At the r²SCAN level, CrZn8 (I4/mmm) shows an elastic constant C11 of 139 GPa, an elastic constant C12 of 69.4 GPa, an elastic constant C13 of 76.9 GPa, an elastic constant C33 of 140 GPa, an elastic constant C44 of 49.8 GPa and an elastic constant C66 of 33.2 GPa. According to r²SCAN, LaYAl6 (R3m) has a shortest Al–Al bond length of 2.66 Å, a shortest Y–Al bond length of 3.04 Å and a shortest La–Al bond length of 3.13 Å. At the r²SCAN level, VFe4Pt (F-43m) shows a real part ε1 of the complex permittivity for 633 nm light of -0.82 and an imaginary part of the dielectric function at 633 nm of 24. According to HSE06, CuMn3O8 (R-3m) has a calculated electronic band gap of 0.98 eV. According to r2SCAN+rVV10, C13H12BF2N3 (P-1) has a shortest C–H bond length of 1.08 Å, a shortest C–N bond length of 1.30 Å, a shortest N–N bond length of 1.34 Å and a shortest B–F bond length of 1.40 Å. At the r²SCAN level, Zr2Ni21B6 (Fm-3m) shows an ε2 at 3 eV excluding the intraband (Drude) term of 13 and an ε2 at 5 eV excluding the intraband (Drude) term of 8.0. At the HSE06 level, SrCoO3 (Cmc2_1) shows a max. abs. magnetic moment per Co atom (within atomic spheres) of 2.58 Bohr magnetons and a max. abs. magnetic moment per O atom (within atomic spheres) of 0.19 Bohr magnetons. In the lab, SrCoO3 (cubic perovskite, Pm-3m) shows an ordered moment of 2.1 μB (polycrystal, for Co, electrochemical synthesis). According to r²SCAN, ZnPtSbO6 (P-31c) has a Bader partial charge averaged over Zn sites of 1.46 e, a Bader partial charge averaged over Pt sites of 1.78 e, a Bader partial charge averaged over Sb sites of 3.01 e and a Bader partial charge averaged over O sites of -1.04 e.